* TaGaOCl4, sheet: r²SCAN electron affinity 5.00 eV
* CoPt3Se8 [R-3m], sheet, 1 layer: PBEsol work function 5.49 eV
* orthorhombic CuSiO₃ [Pmma], Al_Si defect, with 12.5% aluminum: r²SCAN+rVV10 (remark: not the ground state) net spin moment of the cell 7 μB, largest spin moment on one atom 0.693 μB
* tetragonal Sr₂MnPt₃Si₄ [P4̄m2], Ga_Si defect (site 3 of 3), with 12.5% gallium: PBEsol density of states within about 0.4 eV of the Fermi level 0.543 states/eV per atom, spin polarisation near the Fermi level -5.82 %, net spin moment of the cell 5.667 μB, largest spin moment on one atom 2.904 μB
* rhombohedral ZrSn₂Se₆ [R3̄], two-dimensional structure, 2L: rVV10 (remark: doubtful: the cells may differ in a second way, such as a distortion that only some of them made, so their differences needn't come from the stated change) cleavage energy 0.37 J/m²
* monoclinic MgAgCl₃ [P2₁/m]: BEEF-vdW calculated band gap 3.09 eV
* Sc3AsTe [P21/m], In substituting for Sc (12-fold site), 1 in 18: HSE06 substitution energy 0.65 eV
* tetragonal Pt₂Cu (001) surface [I4/mmm], 5.6-Å-thick slab: SCAN+rVV10 work function 5.96 eV
* Hf4TiN5 [I4/m], (110) surface, 5.0 Å film: r²SCAN+D3(BJ) density of states within about 0.2 eV of the Fermi level 0.435 states/eV per atom
* Ba2Zn3In4Sn [P-4m2], neutral Zn vacancy (5-fold site), 30-atom cell: HSE06 density of states within about 0.4 eV of the Fermi level 0.358 states/eV per atom
* monoclinic NbW₄ [C2/m]: PET-OMat-S (machine-learned potential) bulk modulus 269 GPa
* rhombohedral MgFe₆Ge₄ (101̄1) surface [R3̄m], 8.4-Å-thick slab: r²SCAN density of states within about 0.2 eV of the Fermi level 0.514 states/eV per atom, spin polarisation near the Fermi level -9.66 %, largest spin moment on one atom 2.951 μB